Task: estimate the r2SCAN meta-GGA result for triclinic Sr4AgInTe2O12 in P-1, #2.
Answer: shear elastic modulus 47 GPa and Young's modulus (Y) 125 GPa

Q: What does r2SCAN meta-GGA give for orthorhombic Ta2W2As in Imm2, #44?
A: The shear elastic modulus is 101 GPa and the Young's modulus (Y) is 266 GPa.

Task: estimate the r2SCAN+rVV10 result for NaBiS2 in C2/c.
Answer: shear elastic modulus 31 GPa and Young's modulus (Y) 76 GPa

Q: What does r2SCAN meta-GGA give for monoclinic Co4NiPt4 in C2/m, #12?
A: The shear elastic modulus is 81 GPa and the Young's modulus (Y) is 217 GPa.

Q: What does r2SCAN meta-GGA give for monoclinic Sr5Cu12HgSi6Se24 in C2, #5?
A: The shear elastic modulus is 17 GPa and the Young's modulus (Y) is 44 GPa.

Q: What does r2SCAN meta-GGA give for orthorhombic NbAs in Pmmn, #59?
A: The shear elastic modulus is 95 GPa and the Young's modulus (Y) is 241 GPa.

Q: What does r2SCAN meta-GGA give for tetragonal TaNb2Sn in P4/nmm, #129?
A: The shear elastic modulus is 43 GPa and the Young's modulus (Y) is 118 GPa.

Task: estimate the r2SCAN+U result for monoclinic Li3NiFeSc3O8 in P2, #3.
Answer: shear elastic modulus 93 GPa and Young's modulus (Y) 230 GPa

Q: What does r2SCAN+U give for LiCrSi2O6 pyroxene in P2_1/c, #14?
A: The shear elastic modulus is 80 GPa and the Young's modulus (Y) is 194 GPa.

Task: estimate the r2SCAN meta-GGA result for cubic FeCo in Fd-3m, #227.
Answer: shear elastic modulus 110 GPa and Young's modulus (Y) 279 GPa

Q: What does r2SCAN+D4 give for trigonal Pt2Cu in P-3m1, #164?
A: The shear elastic modulus is 79 GPa and the Young's modulus (Y) is 213 GPa.

Q: What does r2SCAN meta-GGA give for triclinic MgSc8SiS10 in P-1, #2?
A: The shear elastic modulus is 53 GPa and the Young's modulus (Y) is 129 GPa.

Q: What does r2SCAN meta-GGA give for orthorhombic Ti2O3 in Immm, #71?
A: The shear elastic modulus is 99 GPa and the Young's modulus (Y) is 255 GPa.
Measurements on Ti2O3 (R-3c) find a shear modulus of 94.5 GPa.

Task: estimate the r2SCAN meta-GGA result for BaLa4Si3 in I4/mcm.
Answer: shear elastic modulus 26 GPa and Young's modulus (Y) 67 GPa

Task: estimate the r2SCAN meta-GGA result for triclinic K8Sr8PbSn7HCl38F in P1, #1.
Answer: shear elastic modulus 12 GPa and Young's modulus (Y) 30 GPa

Q: What does r2SCAN meta-GGA give for tetragonal Mo3Sb in P4/nmm, #129?
A: The shear elastic modulus is 55 GPa and the Young's modulus (Y) is 139 GPa.

Task: estimate the r2SCAN+rVV10 result for trigonal Th2HfSe6 in P-31m, #162.
Answer: shear elastic modulus 15 GPa and Young's modulus (Y) 39 GPa

Q: What does r2SCAN meta-GGA give for hexagonal YRh2 in P6_3/mmc, #194?
A: The shear elastic modulus is 54 GPa and the Young's modulus (Y) is 145 GPa.

Q: What does r2SCAN meta-GGA give for tetragonal LaSc18Hf5N24 in I4/mmm, #139?
A: The shear elastic modulus is 168 GPa and the Young's modulus (Y) is 404 GPa.

Q: What does r2SCAN meta-GGA give for triclinic ordered Hf0.25Ti0.75Ge0.25Si1.75 in P-1, #2?
A: The shear elastic modulus is 115 GPa and the Young's modulus (Y) is 272 GPa.

Task: estimate the r2SCAN+rVV10 result for orthorhombic KNaCdTe2 in Cmc2_1, #36.
Answer: shear elastic modulus 13 GPa and Young's modulus (Y) 32 GPa

Q: What does r2SCAN meta-GGA give for tetragonal KHf2Sb2O in P4/mbm, #127?
A: The shear elastic modulus is 13 GPa and the Young's modulus (Y) is 35 GPa.

Task: estimate the r2SCAN+rVV10 result for trigonal MgBe2P2 in P-3m1, #164.
Answer: shear elastic modulus 65 GPa and Young's modulus (Y) 159 GPa

Q: What does r2SCAN+rVV10 give for tetragonal CsNb16Si4Te16 in P4/m, #83?
A: The shear elastic modulus is 14 GPa and the Young's modulus (Y) is 35 GPa.

Q: What does r2SCAN meta-GGA give for trigonal Hf9SbTe17 in P3m1, #156?
A: The shear elastic modulus is 15 GPa and the Young's modulus (Y) is 36 GPa.

Task: estimate the r2SCAN meta-GGA result for monoclinic Cr2P in P2_1/m, #11.
Answer: shear elastic modulus 84 GPa and Young's modulus (Y) 168 GPa

Task: estimate the r2SCAN meta-GGA result for tetragonal NbRh5Se in P4/mmm, #123.
Answer: shear elastic modulus 105 GPa and Young's modulus (Y) 270 GPa

Q: What does r2SCAN+rVV10 give for tetragonal LiGa4As3Se2 in I-4m2, #119?
A: The shear elastic modulus is 32 GPa and the Young's modulus (Y) is 81 GPa.

Task: estimate the r2SCAN meta-GGA result for monoclinic Li5AlTe4 in P2_1/m, #11.
Answer: shear elastic modulus 9 GPa and Young's modulus (Y) 24 GPa

Task: estimate the r2SCAN meta-GGA result for tetragonal Mn2Fe2Rh5Hg3 in P4/mmm, #123.
Answer: shear elastic modulus 63 GPa and Young's modulus (Y) 165 GPa

Q: What does r2SCAN meta-GGA give for triclinic Zn3In3Al4SnSbN12 in P1, #1?
A: The shear elastic modulus is 83 GPa and the Young's modulus (Y) is 213 GPa.

Task: estimate the r2SCAN meta-GGA result for cubic Pt2GaGe3 in Pn-3m, #224.
Answer: shear elastic modulus 25 GPa and Young's modulus (Y) 71 GPa